First-principles data

crystal  system  functional  remark  result
the reaction SiH3SiH2SiH2* → SiH2SiH2* + SiH3* on Si-terminated TiSi(210) (axes b < c < a)  -  r²SCAN+rVV10//rev-vdW-DF2  not checked against measurements; an adsorbate has partly split  reaction energy with each species adsorbed separately -0.37 eV
reaction Al(CH3CH(CH2)CH3)2* + TiCpCl3* → Al(CH3CH(CH2)CH3)2Cl* + TiCpCl2* on Al-terminated Al3Ti(110)  -  optB88-vdW//rev-vdW-DF2  this method puts whole depositions too far uphill  reaction energy with each species adsorbed separately -0.83 eV
amorphous SiO<sub>2</sub> with 4.1×10¹⁴ OH/cm²  reaction [C2H3O2]* + TiCl4 → Cl* + [C2H3O2]TiCl3 at a full inhibitor layer of acetic acid (bound by AcOH + OH* → C2H3O2* + H2O; 3.4 per nm²), surface cell area 1.45 nm²  rev-vdW-DF2//r²SCAN+rVV10  not checked against measurements; one patch of a glass that a learned potential made; the separated products may be too high; the slab has a lower form  reaction energy including product desorption, relative to the separated reactants 0.25 eV
clean Mo(110) surface  reaction Mo(CO)6 → Mo(CO)5* + CO* at a full inhibitor layer of methanethiol (bound by MeSH → CH3S* + ½ H2; 7.8 per nm²), surface cell area 1.54 nm²  r²SCAN+rVV10  not checked against measurements  energy change of reaction from isolated reactants to adsorbed products 0.55 eV
hydrogenated amorphous silicon carbonitride (SiCN:H) with 21% H (modelled as Si46N32C26H28)  reaction Si-H + H2O → Si-OH + H2 of one molecule with one Si-H bond, lowest found in a search over such bonds  r²SCAN on r²SCAN+rVV10 geometries  the same calculation in r2SCAN+rVV10 missed its lab check on reaction energies; the glass is a bond-switching model; this glass's gap and easiest reactions may be those of defects  net reaction energy (zero at infinitely separated molecule and glass, byproduct evolved as free gas, exothermic negative) -1.26 eV
the reaction CH3CC* → CH3C* + C* on Ru/Si-terminated CsCl-type RuSi(110)  -  rev-vdW-DF2  not checked against measurements  reaction energy with each species adsorbed separately 0.54 eV
amorphous Si3N4 with 4.3 NH2 and 4.3 NH per nm²  reaction [C5H9O2]* + Mo(CO)6 → [C5H9O2]Mo(CO)5* + CO at a full inhibitor layer of pivalic acid (bound by tBuCOOH + NH2* → C5H9O2* + NH3; 3.4 per nm²), 1.16 nm² cell  ωB97M-V//r²SCAN+rVV10  not checked against measurements; its edge-sharing tetrahedra may be unusually reactive; one patch of a glass that a learned potential made; the slab has a lower form  energy change of reaction from isolated reactants to adsorbed products 1.12 eV; reaction energy including product desorption, relative to the separated reactants 1.17 eV
PH<sub>3</sub>* ⟶ PH<sub>2</sub>* + H* at the Si-terminated (011) facet of IrSi (lattice constants b < a < c)  -  RPBE//rev-vdW-DF2  not checked against measurements  reaction energy with each species adsorbed separately -0.55 eV
amorphous WO<sub>3</sub>, OH coverage 4.1 nm⁻² (native WOx model)  reaction OH* + Hacac → acac* + H2O (Hacac = acetylacetone (enol)), surface cell area 1.46 nm²  HSE06-D3(BJ)//r²SCAN+rVV10  not checked against measurements; one patch of a glass that a learned potential made; other bonds change too  energy change of reaction from isolated reactants to adsorbed products -0.23 eV; reaction energy including product desorption, relative to the separated reactants 0.09 eV; E<sub>des</sub> of the gaseous product 0.33 eV
Al(111) with its terrace covered by 3.6 Cl per nm²  etch step *AlCl + *Cl → AlCl2(g) (the Al is an adatom, and takes Cl from the terrace), 1.10 nm² supercell  RPBE//r²SCAN+rVV10  not checked against measurements; another form of the site takes a further ligand with no barrier; other bonds change too  ΔE<sub>r</sub> for forming the adsorbed products, before they desorb -0.57 eV
surface decomposition of CH<sub>3</sub>CCHC(CH<sub>3</sub>)O* to CH<sub>3</sub>CCHCCH<sub>3</sub>* + O* on the Al termination of θ-CuAl<sub>2</sub>(001)  -  r²SCAN+rVV10//rev-vdW-DF2  not checked against measurements  reaction energy with each species adsorbed separately -1.27 eV
dissociation step *Al(CH<sub>2</sub>CHCH<sub>2</sub>)I<sub>2</sub> → *AlI<sub>2</sub> + *CH<sub>2</sub>CHCH<sub>2</sub> on the (110) facet of NiAl terminated by both Al and Ni  -  r²SCAN+rVV10//rev-vdW-DF2  this method puts whole depositions too far uphill; a bond is so stretched that an adsorbate may be little more than its pieces  reaction energy with each species adsorbed separately 0.32 eV
dissociation of adsorbed HCl into adsorbed Cl and H on Ru(0001)  -  optB88-vdW//rev-vdW-DF2  not checked against measurements  reaction energy with each species adsorbed separately -1.92 eV
amorphous Ta2O5 with 4.7 OH per nm²  reaction [C4H9S]* + HfCl4 → Cl* + [C4H9S]HfCl3 at a full inhibitor layer of butanethiol (bound by BuSH + OH* → C4H9S* + H2O; 3.1 per nm²), 1.27 nm² cell  optB88-vdW//r²SCAN+rVV10  not checked against measurements; one patch of a glass that a learned potential made; the slab has a lower form  reaction energy including product desorption, relative to the separated reactants 0.94 eV
SiH<sub>3</sub>OCH(CH<sub>2</sub>N(CH<sub>3</sub>)<sub>2</sub>)(CH<sub>3</sub>)* → dmap* + SiH<sub>3</sub>* on Si-terminated NiSi<sub>2</sub>(111)  dmap: 1-dimethylamino-2-propoxide  r²SCAN+rVV10//rev-vdW-DF2  not checked against measurements  reaction energy with each species adsorbed separately -1.15 eV
reaction Rh(C2H4)(Cp)* → Rh(Cp)* + C2H4* on Rh(211)  -  r²SCAN+rVV10//rev-vdW-DF2  this method puts whole depositions too far uphill; the slab's lower magnetic state isn't used  reaction energy with each species adsorbed separately -0.85 eV
otherwise clean Si(001)-2×1, with one P atom just under the site  reaction PH2* → PH* + H* (decomposition of an adsorbed fragment; the group's H moves to a surface Si atom that is two bonds from its site, and its P atom bonds to a surface Si atom that is two bonds from its site) at the two atoms of one dimer (Si-PH2 and Si-H), 2.36 nm² cell  HSE06-D3(BJ)//r²SCAN+rVV10  not checked against measurements; a bare dimer is flat rather than buckled in some state  E<sub>rxn</sub> -0.04 eV; reaction energy into the product at the optimal site identified -0.79 eV
elementary step SiF<sub>3</sub>I* → SiF<sub>2</sub>I* + F* at the Co/Si-terminated (100) surface of CoSi  -  RPBE//rev-vdW-DF2  not checked against measurements  reaction energy with each species adsorbed separately -0.75 eV
hydrogenated amorphous SiCN with 39 atomic percent hydrogen (simulated as Si<sub>36</sub>N<sub>22</sub>C<sub>28</sub>H<sub>54</sub>)  reaction Si-CH3 + H2O → Si-OH + CH4 of one molecule with one Si-CH3 bond, minimum from a search over such bonds  r²SCAN+rVV10  this method missed its lab check on reaction energies; the glass is a bond-switching model  net reaction energy (zero at infinitely separated molecule and glass, byproduct evolved as free gas, exothermic negative) -1.75 eV
amorphous MoO3 with 4.1 OH per nm² (a model of molybdenum's native oxide)  reaction O-H* + MoF6 → O-MoF5* + HF, 1.46 nm² cell  rev-vdW-DF2//r²SCAN+rVV10  not checked against measurements; one patch of a glass that a learned potential made  reaction energy including product desorption, relative to the separated reactants 0.09 eV
the reaction HI* → H* + I* on Al-terminated Al3Ta(110)  -  rev-vdW-DF2  not checked against measurements  reaction energy with each species adsorbed separately -1.38 eV
Cu<sub>2</sub>O(100) with a bridging OH density of 5.6 nm⁻², as a model of the native oxide on Cu  reaction OH* + BuSH → SBu* + H2O (BuSH = butanethiol), surface cell area 1.43 nm²  HSE06-D3(BJ)//r²SCAN+rVV10  not checked against measurements; the gaseous product is hardly bound there  energy change of reaction from isolated reactants to adsorbed products -0.81 eV
the reaction Al(CH3)2* + RuF5* → Al(CH3)2F* + RuF4* on Al-terminated RuAl(100)  -  optB88-vdW//rev-vdW-DF2  this method puts whole depositions too far uphill  reaction energy with each species adsorbed separately -2.67 eV
the reaction Si3H8* + I* → SiH3SiH2SiH2* + HI* on Si-terminated NbSi2(10-12)  -  r²SCAN+rVV10//rev-vdW-DF2  not checked against measurements  reaction energy with each species adsorbed separately 1.06 eV